First-principles data

compound & case & functional & remark & result \\
\hline
perovskite-type SrTiO₃/SrHfO₃ superlattice with (001) interfaces & (1,3) stacking, σ = 0, Pc, pseudocubic setting, a ≤ b, single domain, 0 K, clamped (fixed-strain) response & r2SCAN+rVV10 with PBEsol's Born charges and ε∞ & not checked against measurements; the cell is polar, so this may be a frozen ferroelectric's response; omits the quantum motion that keeps real SrTiO3 non-polar & avg. static dielectric constant κ 31.0; out-of-plane static dielectric constant 34.0; static dielectric constant along a 29.6; static dielectric tensor component εbb 29.6; c-axis static dielectric constant 34.0 \\
(K,Nb)-substituted perovskite BaTiO₃ with 2 K_Ba and 2 Nb_Ti in a 8-f.u. cell & one SQS model, zero stress, Cm phase, pseudocubic setting a ≤ b ≤ c, monodomain state at 0 K, mechanically clamped & GGA-PBEsol & the same calculation in r2SCAN+rVV10 missed its lab check; the cell is polar, so this may be a frozen ferroelectric's response & avg. static dielectric constant κ 102; static dielectric constant along a 132; static dielectric tensor component εbb 132; c-axis static dielectric constant 40.1 \\
(La, Li) co-doped BaZrO₃ perovskite (1 La and 1 Li on Ba sites per 8 f.u.) & lowest-energy config. found, stress = 0, SG Pm, pseudocubic a ≤ b ≤ c, single domain, 0 K, const. strain & r2SCAN+rVV10 with PBEsol's Born charges and ε∞ & this method missed its lab check; a very soft mode makes the permittivity uncertain along one axis; the cell is polar, so this may be a frozen ferroelectric's response & avg. static dielectric constant κ 60.7; static dielectric constant along a 62.5; static dielectric tensor component εbb 44.5; c-axis static dielectric constant 75.1 \\
monoclinic P21/c ZrO₂ with 12.5% cation-site Ga doping and 3.12% of O sites vacant for charge compensation & epitaxial constraint: polar phase (111), biaxial strain 0%, orientation of lowest energy for this phase, 1 SQS, Zr₂₈Ga₄O₆₂ & GGA-PBEsol & not checked against measurements & orientationally averaged static dielectric constant, clamped cell 25.5; clamped static ε⊥, with the long axis at approx. 55° and the twofold axis at approx. 55° to the film normal and the normal within its acute angle 22.1; mean high-frequency relative permittivity 5.12; lowest principal low-frequency permittivity at constant strain, electronic plus ionic 18.0; intermediate principal component of the static permittivity tensor (clamped) 23.6; largest principal static dielectric constant at fixed strain 34.9 \\
polar Pca2₁ ZrO₂ containing Ca on 6.25% of cation sites together with compensating O-site vacancies on 3.12% of O sites & (001) epitaxial film, 0% biaxial strain, alloy modeled by one Zr₃₀Ca₂O₆₂ SQS & r2SCAN+rVV10 & not checked against measurements; the polar phase is strongly distorted & orientationally averaged static dielectric constant, clamped cell 30.3; out-of-plane static dielectric constant at fixed strain 38.8; mean high-frequency relative permittivity 4.92; clamped static relative permittivity along a (long axis) 23.0; static relative permittivity εr along the b axis at constant strain 29.1; low-frequency dielectric constant along [001], the polar axis, at constant strain 38.8 \\
(Y, Mo)-codoped t-HfO₂ (P42/nmc) with dopants on 12.5% and 6.25% of cation sites, respectively & zero pressure, one Hf₂₆Y₄Mo₂O₆₄ SQS & GGA-PBEsol & the same calculation in r2SCAN+rVV10 missed its lab check; the tetragonal cell is distorted, and is tetragonal only on average & orientationally averaged static dielectric constant, clamped cell 30.7; lowest principal low-frequency permittivity at constant strain, electronic plus ionic 24.9; intermediate principal component of the static permittivity tensor (clamped) 31.9; largest principal static dielectric constant at fixed strain 35.3 \\
P42/nmc tetragonal HfO₂, Ag on 6.25% of cation sites, compensating O vacancies on 4.69% of O sites & zero pressure, one Hf₃₀Ag₂O₆₁ SQS & DFT-LDA & the same calculation in r2SCAN+rVV10 missed its lab check; the tetragonal cell is distorted, and is tetragonal only on average & orientationally averaged static dielectric constant, clamped cell 25.5; lowest principal low-frequency permittivity at constant strain, electronic plus ionic 22.9; intermediate principal component of the static permittivity tensor (clamped) 23.7; largest principal static dielectric constant at fixed strain 30.1 \\
polar Pca2₁ Hf₀.₂₅Zr₀.₇₅O₂ containing La on 12.5% of cation sites together with compensating O-site vacancies on 3.12% of O sites & zero pressure, one Zr₂₁Hf₇La₄O₆₂ SQS & r²SCAN & the polar phase is strongly distorted & orientationally averaged static dielectric constant, clamped cell 29.4; clamped static relative permittivity along a (long axis) 24.0; static relative permittivity εr along the b axis at constant strain 31.0; low-frequency dielectric constant along [001], the polar axis, at constant strain 33.3 \\
P42/nmc tetragonal Hf₀.₅Zr₀.₅O₂, Tm on 6.25% of cation sites, compensating O vacancies on 1.56% of O sites & zero pressure, one Hf₁₅Zr₁₅Tm₂O₆₃ SQS & GGA-PBEsol & the same calculation in r2SCAN+rVV10 missed its lab check & orientationally averaged static dielectric constant, clamped cell 49.2; lowest principal low-frequency permittivity at constant strain, electronic plus ionic 21.8; intermediate principal component of the static permittivity tensor (clamped) 57.3; largest principal static dielectric constant at fixed strain 68.4 \\
Sc/V co-substituted HfO₂ (monoclinic, P21/c) with cation fractions of 9.38% and 9.38%, respectively & zero pressure, one Hf₂₆Sc₃V₃O₆₄ SQS & r2SCAN+rVV10 & - & orientationally averaged static dielectric constant, clamped cell 21.8; lowest principal low-frequency permittivity at constant strain, electronic plus ionic 16.4; intermediate principal component of the static permittivity tensor (clamped) 23.5; largest principal static dielectric constant at fixed strain 25.4 \\
(Be, W) co-doped rutile TiO₂ with 1 Be and 1 W on Ti sites in 16 formula units & stress-free P1 phase, most stable arrangement tested, ideal rutile frame with a ≤ b, single-domain state at fixed strain and 0 K & r2SCAN+rVV10 with PBEsol's Born charges and ε∞ & this method missed its lab check; the rutile cell is partly reconstructed; the rutile cell can't hold a distortion that may lower it; the cell is polar, so this may be a frozen ferroelectric's response; undoped rutile TiO2 comes out much too soft & avg. static dielectric constant κ 122; static dielectric constant along a 96.2; static dielectric tensor component εbb 113; c-axis static dielectric constant 156 \\
cation-codoped polar orthorhombic ZrO₂ containing Sc (6.25% of cation sites) and W (3.12% of cation sites) & zero pressure, one Zr₂₉Sc₂WO₆₄ SQS & r²SCAN & - & orientationally averaged static dielectric constant, clamped cell 26.7; clamped static relative permittivity along a (long axis) 22.0; static relative permittivity εr along the b axis at constant strain 29.0; low-frequency dielectric constant along [001], the polar axis, at constant strain 29.2 \\
polar orthorhombic (Pca21) Hf0.5Zr0.5O2 with Sc on 12.5% of the cation sites and W on 6.25% of the cation sites & stress-free, one quasi-random Hf13Zr13Sc4W2O64 cell & DFT-LDA & - & orientationally averaged static dielectric constant, clamped cell 24.0; clamped static relative permittivity along a (long axis) 20.8; static relative permittivity εr along the b axis at constant strain 26.5; low-frequency dielectric constant along [001], the polar axis, at constant strain 24.8 \\
Ba-substituted rocksalt MgO (4 Ba_Mg per 16-f.u. cell) & single quasirandom supercell, lattice fixed at its zero-stress parameters, P1 symmetry, a ≤ b ≤ c in pseudocubic notation, single-domain state at 0 K & DFT-LDA & the same calculation in r2SCAN+rVV10 missed its lab check; the rock-salt cell is probably only metastable; the rock-salt cell is partly reconstructed; r2SCAN+rVV10 misses the rise in permittivity seen in real (Be,Mg)O films & avg. static dielectric constant κ 13.7; static dielectric tensor component εbb 12.2; c-axis static dielectric constant 14.6 \\
Zr-site-substituted SrZrO₃ in the perovskite structure (1 Si per 8 f.u.) & monodomain R3̄ crystal, stress-free lattice, a ≤ b ≤ c in the pseudocubic frame, fixed-strain values at 0 K & GGA-PBEsol & the same calculation in r2SCAN+rVV10 missed its lab check & avg. static dielectric constant κ 51.3; static dielectric constant along a 51.3; static dielectric tensor component εbb 51.3; c-axis static dielectric constant 51.3 \\
anatase-type TiO₂ doped with 1 Ti-site In and 1 O-site Cl per 16 formula units & most stable ordering found, relaxed to zero stress, space group Pm, a ≤ b in the parent anatase cell, single domain at 0 K, clamped lattice & DFT-LDA & the same calculation in r2SCAN+rVV10 missed its lab check; the cell is polar, so this may be a frozen ferroelectric's response & avg. static dielectric constant κ 58.0; static dielectric constant along a 78.7; static dielectric tensor component εbb 69.8; c-axis static dielectric constant 25.4 \\